First-principles data

a T-phase (P42/nmc) ZrO2 (110) film with 6 layers of metal ions and vacuum on both sides (indices based on a 3.6 × 3.6 × 5.2 Å unit cell, +1.5% in-plane biaxial strain, no adsorbates, symmetry imposed) was studied in LDA on r²SCAN+rVV10 geometries (remark: not checked against measurements), where its total energy of the uncleaved crystal at matching strain relative to that of undeformed monoclinic bulk (space group P21/c) equals 105.5 meV per cation.

Within r²SCAN+rVV10, a free-standing HfO2 slab (parent phase: polar orthorhombic Pca21, orientation: (111), cation layers: 5) (polar axis: c, biaxial strain: -3%, adsorbates: none, face labels: by as-cut polarization) (remark: not checked against measurements) is found to have a total energy of the uncleaved crystal at matching strain relative to that of undeformed monoclinic bulk (space group P21/c) of 132.2 meV per cation.

Within PBEsol on r²SCAN+rVV10 geometries, a T-phase (P42/nmc) Hf0.5Zr0.5O2 (001) film with 6 layers of metal ions and vacuum on both sides (indexed on a 3.6 × 3.6 × 5.2 Å cell, Hf and Zr in alternate planes, at +1.5% biaxial strain, bare, held to its symmetry) (remark: not checked against measurements) is found to have a total energy of the uncleaved crystal at matching strain relative to that of undeformed monoclinic bulk (space group P21/c) of 138.0 meV per cation.